Within DFT (PBEsol), AgAlSnS4 (I-4, tetragonal) (remark: doubtful) is found to have a mh* (harmonic average over directions) of 0.471 m_e.